First-principles data

gaseous Fe(CO)3(CNMe), name: tricarbonyl(methyl isocyanide)iron by binary-encounter-Bethe (BEB) theory on G0W0 levels//ωB97X-D3(BJ) (remark: not checked against measurements; a ground state's spin is unsure) → Maxwellian EII rate coefficient at kT_e = 2 eV 9.5e-16 m³/s, Maxwellian EII rate coefficient at kT_e = 3 eV 5.1e-15 m³/s, Maxwellian EII rate coefficient at kT_e = 5 eV 2.7e-14 m³/s, Maxwellian EII rate coefficient at kT_e = 10 eV 1.3e-13 m³/s
gaseous Ru(NMe2), name: (dimethylamido)ruthenium by binary-encounter-Bethe (BEB) theory on G0W0 levels//ωB97X-D3(BJ) (remark: not checked against measurements) → Maxwellian EII rate coefficient at kT_e = 2 eV 2.1e-15 m³/s, Maxwellian EII rate coefficient at kT_e = 3 eV 9.9e-15 m³/s, Maxwellian EII rate coefficient at kT_e = 5 eV 4.2e-14 m³/s, Maxwellian EII rate coefficient at kT_e = 10 eV 1.6e-13 m³/s
gaseous GeEt3Cl, name: chlorotriethylgermane by binary-encounter-Bethe (BEB) theory on G0W0 levels//ωB97X-D3(BJ) (remark: not checked against measurements) → Maxwellian EII rate coefficient at kT_e = 2 eV 5.2e-16 m³/s, Maxwellian EII rate coefficient at kT_e = 3 eV 4.7e-15 m³/s, Maxwellian EII rate coefficient at kT_e = 5 eV 3.3e-14 m³/s, Maxwellian EII rate coefficient at kT_e = 10 eV 1.8e-13 m³/s
gaseous AlCl(AsH3), name: (arsine)chloroaluminium by binary-encounter-Bethe (BEB) theory on G0W0 levels//ωB97X-D3(BJ) (remark: not checked against measurements) → Maxwellian EII rate coefficient at kT_e = 2 eV 7.2e-16 m³/s, Maxwellian EII rate coefficient at kT_e = 3 eV 4.8e-15 m³/s, Maxwellian EII rate coefficient at kT_e = 5 eV 2.6e-14 m³/s, Maxwellian EII rate coefficient at kT_e = 10 eV 1.1e-13 m³/s
gaseous MoMe, name: methylmolybdenum by binary-encounter-Bethe (BEB) theory on G0W0 levels//ωB97X-D3(BJ) (remark: not checked against measurements) → Maxwellian EII rate coefficient at kT_e = 2 eV 1.2e-15 m³/s, Maxwellian EII rate coefficient at kT_e = 3 eV 6.4e-15 m³/s, Maxwellian EII rate coefficient at kT_e = 5 eV 2.8e-14 m³/s, Maxwellian EII rate coefficient at kT_e = 10 eV 1.1e-13 m³/s
gaseous BMe2(NC4H8), name: dimethyl(pyrrolidino)borane by binary-encounter-Bethe (BEB) theory on G0W0 levels//ωB97X-D3(BJ) (remark: not checked against measurements) → Maxwellian EII rate coefficient at kT_e = 2 eV 4.6e-16 m³/s, Maxwellian EII rate coefficient at kT_e = 3 eV 3.9e-15 m³/s, Maxwellian EII rate coefficient at kT_e = 5 eV 2.7e-14 m³/s, Maxwellian EII rate coefficient at kT_e = 10 eV 1.5e-13 m³/s
gaseous SnF2(NH2)2, name: diamidodifluorotin by binary-encounter-Bethe (BEB) theory on G0W0 levels//ωB97X-D3(BJ) (remark: not checked against measurements) → Maxwellian EII rate coefficient at kT_e = 2 eV 1.3e-16 m³/s, Maxwellian EII rate coefficient at kT_e = 3 eV 1.3e-15 m³/s, Maxwellian EII rate coefficient at kT_e = 5 eV 1e-14 m³/s, Maxwellian EII rate coefficient at kT_e = 10 eV 6.1e-14 m³/s
gaseous BaF2, name: barium difluoride by binary-encounter-Bethe (BEB) theory on G0W0 levels//ωB97X-D3(BJ) (remark: not checked against measurements; too low, as an outer core shell is left out) → Maxwellian EII rate coefficient at kT_e = 2 eV 1.3e-16 m³/s, Maxwellian EII rate coefficient at kT_e = 3 eV 1.2e-15 m³/s, Maxwellian EII rate coefficient at kT_e = 5 eV 8.4e-15 m³/s, Maxwellian EII rate coefficient at kT_e = 10 eV 4.3e-14 m³/s
gaseous SnCl3(OEt), name: trichloro(ethoxo)tin by binary-encounter-Bethe (BEB) theory on Hartree-Fock orbitals with an ωB97M-V threshold (remark: not checked against measurements) → Maxwellian EII rate coefficient at kT_e = 2 eV 2e-16 m³/s, Maxwellian EII rate coefficient at kT_e = 3 eV 2.3e-15 m³/s
gaseous CdF2, name: cadmium difluoride by binary-encounter-Bethe (BEB) theory on Hartree-Fock orbitals with an ωB97M-V threshold (remark: not checked against measurements) → Maxwellian EII rate coefficient at kT_e = 2 eV 2.6e-17 m³/s, Maxwellian EII rate coefficient at kT_e = 3 eV 3.6e-16 m³/s, Maxwellian EII rate coefficient at kT_e = 5 eV 3.6e-15 m³/s
gaseous Zn(dmae), name: (2-dimethylaminoethoxo)zinc by binary-encounter-Bethe (BEB) theory on G0W0 levels//ωB97X-D3(BJ) (remark: not checked against measurements) → Maxwellian EII rate coefficient at kT_e = 2 eV 9.1e-16 m³/s, Maxwellian EII rate coefficient at kT_e = 3 eV 5.2e-15 m³/s, Maxwellian EII rate coefficient at kT_e = 5 eV 2.7e-14 m³/s, Maxwellian EII rate coefficient at kT_e = 10 eV 1.3e-13 m³/s
gaseous NiO2, name: nickel dioxide by binary-encounter-Bethe (BEB) theory on G0W0 levels//ωB97X-D3(BJ) (remark: not checked against measurements; a ground state's spin is unsure) → Maxwellian EII rate coefficient at kT_e = 2 eV 8e-17 m³/s, Maxwellian EII rate coefficient at kT_e = 3 eV 8.3e-16 m³/s, Maxwellian EII rate coefficient at kT_e = 5 eV 6.4e-15 m³/s, Maxwellian EII rate coefficient at kT_e = 10 eV 3.7e-14 m³/s
gaseous SnCl(NH2)3, name: triamidochlorotin by binary-encounter-Bethe (BEB) theory on Hartree-Fock orbitals with an ωB97M-V threshold (remark: not checked against measurements) → Maxwellian EII rate coefficient at kT_e = 2 eV 3.8e-16 m³/s, Maxwellian EII rate coefficient at kT_e = 5 eV 2e-14 m³/s
gaseous WO2(OtBu)2, name: bis(tert-butoxo)dioxotungsten by binary-encounter-Bethe (BEB) theory on G0W0 levels//ωB97X-D3(BJ) (remark: not checked against measurements) → Maxwellian EII rate coefficient at kT_e = 2 eV 4.4e-16 m³/s, Maxwellian EII rate coefficient at kT_e = 3 eV 4.5e-15 m³/s, Maxwellian EII rate coefficient at kT_e = 5 eV 3.5e-14 m³/s, Maxwellian EII rate coefficient at kT_e = 10 eV 2.1e-13 m³/s
gaseous Hdmamp, name: 1-dimethylamino-2-methyl-2-propanol by binary-encounter-Bethe (BEB) theory on G0W0 levels//ωB97X-D3(BJ) (remark: not checked against measurements) → Maxwellian EII rate coefficient at kT_e = 2 eV 4.4e-16 m³/s, Maxwellian EII rate coefficient at kT_e = 3 eV 3.6e-15 m³/s, Maxwellian EII rate coefficient at kT_e = 5 eV 2.5e-14 m³/s, Maxwellian EII rate coefficient at kT_e = 10 eV 1.4e-13 m³/s
gaseous RuH2Cl2, name: dichlorodihydridoruthenium by binary-encounter-Bethe (BEB) theory on G0W0 levels//ωB97X-D3(BJ) (remark: not checked against measurements) → Maxwellian EII rate coefficient at kT_e = 2 eV 2.8e-16 m³/s, Maxwellian EII rate coefficient at kT_e = 3 eV 2.6e-15 m³/s, Maxwellian EII rate coefficient at kT_e = 5 eV 1.8e-14 m³/s, Maxwellian EII rate coefficient at kT_e = 10 eV 9.6e-14 m³/s